First-principles data

[harmonic transition-state theory on RPBE//rev-vdW-DF2] reaction Al(CH3CH(CH2)CH3)Br2* → Al(CH3CH(CH2)CH3)Br* + Br* on Al-terminated D023-ZrAl3(110): log10 of the forward rate constant in s⁻¹ (200 °C) = 12.3, log10 of the forward rate constant in s⁻¹ (300 °C) = 12.3, log10 of the forward rate constant in s⁻¹ (400 °C) = 12.3, log10 of the backward rate constant in s⁻¹ (300 °C, per site at unit coverages) = 9.6, log10 of the reaction probability per collision from the gas (300 °C) = 0.0
[harmonic transition-state theory on rev-vdW-DF2] CCCH2CHC(O)O* → CCCH2CC(O)O* + H* on Ir(100) (remark: this method missed its lab check on barriers): log10 of the forward rate constant in s⁻¹ (200 °C) = 9.8, log10 of the forward rate constant in s⁻¹ (300 °C) = 10.5, log10 of the forward rate constant in s⁻¹ (400 °C) = 11.1, log10 of the backward rate constant in s⁻¹ (300 °C, per site at unit coverages) = 6.5